First-principles data

Task: estimate the HSEsol result for NbIr (P4/mmm, no. 123) (+2% [001] uniaxial strain, lateral dimensions fixed).
Answer: D(E) averaged from about 0.2 eV below to about 0.2 eV above E_F 0.627 states/eV per atom and average v_F 8.379 10⁵ m/s

Task: estimate the r2SCAN+rVV10 result for HfScIr2 (Fm-3m, no. 225).
Answer: volume 16.9 Å³/atom

Q: What does PET-OMat-S (machine-learned potential) give for Cu2HgSnS2Se2 (Ama2)?
A: The volume is 23.6 Å³/atom.

Q: What does r2SCAN give for SrCu3InSe4 (Ama2, no. 40)?
A: The volume is 23.1 Å³/atom.

Q: What does r2SCAN give for Be2Mg3Se2Te3 (R3m, no. 160) (+2% (0001) biaxial strain)?
A: The calculated lowest direct band-gap energy E_dir is 2.014 eV.

Q: What does PBEsol give for Sr4MgSe5 (I4/mmm)?
A: The harmonic average of the effective mass of holes over crystal directions is 0.436 m_e.

Q: What does r2SCAN give for CoSn (C2/m, no. 12)?
A: The unit-cell parameter a is 12.42 Å, the unit cell dimension b is 4.070 Å, the c-axis lattice parameter is 5.180 Å, the ρ is 9.164 g cm⁻³, the mean nearest-neighbour (NN) spacing is 2.544 Å and the cell angle beta (conventional cell) is 100.5 deg.

Q: What does rev-vdW-DF2 give for TiAgPtAl (I-4m2, no. 119)?
A: The D(E) averaged from about 0.2 eV below to about 0.2 eV above E_F is 0.452 states/eV per atom and the average v_F is 2.797 10⁵ m/s.

Q: What does LDA (VWN) give for NiCu2 (Cmmm) (on the lattice of NiAu2)?
A: The D(E) averaged from about 0.2 eV below to about 0.2 eV above E_F is 1.178 states/eV per atom.

Q: What does mBEEF give for GaSbO4 (Pnc2)?
A: The volume is 10.6 Å³/atom.

Task: estimate the WC result for antiperovskite Sr3SnO.
Answer: volume 26.5 Å³/atom

Q: What does LDA give for TaSiCSn (Pmm2) (remark: doubtful: it includes the strain energy of another functional's geometry)?
A: The formation energy is 0.77 eV atom⁻¹.

Q: What does HSE06 give for Mg2AgF5 (Cmcm, no. 63) (ε_biax = +2% in the (001) plane, all other strains zero)?
A: The calculated band gap is 4.36 eV.

Q: What does r2SCAN give for MnAu6Cd (C2/m)?
A: The net magnetization is 0.55 μB/atom.

Task: estimate the MACE-MPA-0 (machine-learned potential) result for TiMoN2 (P-3m1, no. 164).
Answer: single-crystal elastic constant C44 136.7 GPa, Poisson's ratio ν_H in the Hill approximation 0.302, longitudinal wave velocity of the polycrystalline aggregate 8.978 km s⁻¹, polycrystalline shear wave velocity 4.785 km s⁻¹ and Debye characteristic temperature from elastic data 740.8 K

Q: What does SevenNet-0 (machine-learned potential) give for Sr2RhFeGe2 (P-4m2)?
A: The single-crystal elastic constant C44 is 20.42 GPa, the Poisson's ratio ν_H in the Hill approximation is 0.289, the longitudinal wave velocity of the polycrystalline aggregate is 3.349 km s⁻¹, the polycrystalline shear wave velocity is 1.825 km s⁻¹ and the Debye characteristic temperature from elastic data is 213.9 K.

Q: What does HSE06 give for Co2Ag2Ir3 (Cm, no. 8) (remark: doubtful: it relaxed to a cell whose proportions differ from the given one's by over 8%)?
A: The volume is 14.8 Å³/atom.

Q: What does PBEsol+D3(BJ) give for Ga2TeS (R3m) (-2% uniaxial strain along [1-100])?
A: The E_strained − E_unstrained is 2.554 meV atom⁻¹ and the σ_uniaxial (tensile > 0) is -1.616 GPa.

Q: What does HSE06 give for beta-Ge3N4 (P63/m) (+3.6% shear strain between [1-100] and [11-20])?
A: The mean nearest-neighbour (NN) spacing is 1.829 Å, the smallest first-neighbour distance of germanium is 1.825 Å and the longest Ge–neighbour distance in the first coordination sphere is 1.848 Å.

Task: estimate the MACE-MPA-0 (machine-learned potential) result for BeCdSi2As4 (I-4).
Answer: Voigt–Reuss–Hill shear modulus 30.17 GPa, polycrystalline Young's modulus (Hill) 79.20 GPa, single-crystal elastic constant C11 101.9 GPa, single-crystal elastic constant C12 56.34 GPa, single-crystal elastic constant C13 55.74 GPa and single-crystal elastic constant C33 95.11 GPa

Task: estimate the PBEsol+DMFT result for VRu8 (I4/mmm, no. 139) (with the lattice vectors of VNi8).
Answer: largest lasting magnetic moment of any d shell in the paramagnetic regime 0.146 Bohr magnetons, highest instantaneous on-site magnetic moment of the d electrons 1.763 Bohr magnetons and quasiparticle mass enhancement factor m*/m_b 1.148

Task: estimate the r2SCAN+rVV10 result for Nb3MoN2 (P3m1, no. 156).
Answer: formation energy -0.77 eV atom⁻¹

Task: estimate the MACE-MPA-0 (machine-learned potential) result for V2WSi6 (C222, no. 21).
Answer: softest optical mode frequency at q = 0 (negative if unstable) 160.2 cm⁻¹

Q: What does optB86b-vdW give for HgIrF6 (R-3, no. 148)?
A: The D(E) averaged from about 0.2 eV below to about 0.2 eV above E_F is 0.771 states/eV per atom, the spin polarisation near the Fermi level is -95.66 % and the largest local magnetic moment (spin contribution) is 0.693 Bohr magnetons.

Q: What does PBEsol give for Fe6Co2Pt3Ni (Amm2, no. 38)?
A: The D(E) averaged from about 0.4 eV below to about 0.4 eV above E_F is 1.044 states/eV per atom, the spin polarisation near the Fermi level is -26.52 % and the largest local magnetic moment (spin contribution) is 2.716 Bohr magnetons.

Task: estimate the PBEsol+SOC result for MoZn5 (P-62m, no. 189).
Answer: D(E) averaged from about 0.2 eV below to about 0.2 eV above E_F 0.474 states/eV per atom

Q: What does r2SCAN0 give for In3Ga3NP4As (P1, no. 1) (+0.75% (010) biaxial strain)?
A: The calculated lowest direct band-gap energy E_dir is 1.804 eV.

Q: What does HSE06+D3 give for CS2 (P42/mnm)?
A: The calculated band gap is 4.07 eV.

Task: estimate the PBEsol result for Mg7S3Te4 (R3m, no. 160).
Answer: volume 28.4 Å³/atom

Q: What does LDA give for Ta2W3Co4 (P-3m1) (on the lattice of Ta2W3Mo4)?
A: The D(E) averaged from about 0.2 eV below to about 0.2 eV above E_F is 1.252 states/eV per atom, the spin polarisation near the Fermi level is -11.77 % and the largest local magnetic moment (spin contribution) is 1.379 Bohr magnetons.

Q: What does LDA give for Hf2TiSiO8 (Cmm2) (-1% biaxial strain in the (001) plane)?
A: The harmonic average of the effective mass of holes over crystal directions is 2.106 m_e.

Task: estimate the HSE06 result for Ba2Pt3HgSn4 (P-4m2).
Answer: formation energy -0.78 eV atom⁻¹